compound, symmetry, system, method, remark, E_vac − E_F [eV]
monoclinic cobalt monogermanide, -, "(100) surface plane, 11.4 Å thick film", PBEsol, -, 4.57
LiRuIn2, "Fm-3m, No. 225", "(110) surface plane, 11.4 Å thick film", r2SCAN, -, 4.23
FeTeS, Pmn21, "(010) surface, 19.4 Å film", PBE, doubtful, 4.98
MoSn2S6, "C2/m, No. 12", "2D sheet, 1-layer slab", rev-vdW-DF2, "doubtful: the cells may differ in a second way, such as a distortion that only some of them made, so their differences needn't come from the stated change", 6.03
ZrMoN2, "P-6m2, No. 187", "(11-20) surface plane, 7.3 Å thick film", PBEsol, -, 2.88
Bi3SbTe6, -, "neutral Te-on-Bi antisite defect (Te_Bi) (site 1 of 3) in a sheet, cell size N_atoms = 20", PBEsol, doubtful, 4.64
germanium selenide, -, "Tl substituting for Ge (Tl_Ge) in a sheet, 25% Tl-doped", MS2, doubtful, 4.45
Co3Al8, "C2/m, No. 12", "(100) surface plane, 4.0 Å thick film", LDA, -, 4.40